Compound	Case	Method	Nuclear quadrupole coupling constant of ¹⁷O [MHz]	Voronoi spin population of the atom [electrons]
low quartz (SiO2)	Mg(Si)-N(O) associate, charge 0, spin 1/2, about C1 symmetry, nucleus: O with 1 N at 1.34 Å and 1 Si at 1.71 Å, 1.34 Å from the atom with the most spin	r²SCAN on HSE06 geometries	-12.6	0.206
sapphire (Al2O3)	Fe(Al), charge -1, spin 2, about C1 symmetry, nucleus: O with 3 Al at 1.80 to 1.91 Å and 1 Fe at 2.01 Å, 2.01 Å from the atom with the most spin	r²SCAN on HSE06 geometries	2.07	0.053
monoclinic HfO2	Vac(O)-Vac(O) associate, charge -3, spin 1/2, on the O site with 4 Hf at a mean 2.20 Å and the O site with 4 Hf at a mean 2.20 Å, about Ci symmetry, nucleus: O with 4 Hf at 2.12 to 2.28 Å, 2.28 Å from the atom with the most spin, mean of 2 alike	r²SCAN on HSE06 geometries	0.55	0.028